Calculated properties

According to r²SCAN, the ZnSc₄N₃ (10-11) surface [P6₃/mmc, No. 194] has a surface energy of 1.5 J/m².